{"compound": "aqueous species Zn(C₂H₈N₂)₂(H₂O)₂²⁺", "system": "octahedral, singlet, ligand bound by 4 amine N; ligand, in any protonation state: ethylenediamine", "method": "B3LYP-D4/C-PCM with no outer waters", "shortest bond length from Zn to the ligand's amine N [Å]": 2.137, "longest bond length from Zn to the ligand's amine N [Å]": 2.166, "shortest bond length from Zn to water [Å]": 2.286, "longest bond length from Zn to water [Å]": 2.291}